{"formula": "CaVO2", "sg": "R-3m", "xc": "r²SCAN+U", "E(lowest collinear) − E(noncollinear) [meV per magnetic atom]": 6.8, "non-collinear energy gain ΔE at fixed cell and atomic positions [meV per magnetic atom]": 13.9, "noncoplanar stabilization energy relative to the most stable coplanar or collinear spin configuration [meV per magnetic atom]": 0.0, "E(trial's own order) − E(lowest order found, collinear or not) [meV per magnetic atom]": 6.8, "angle between the nearest non-collinear spins [°]": 120, "net magnetisation per magnetic atom with non-collinear spins allowed [Bohr magnetons]": 0.00}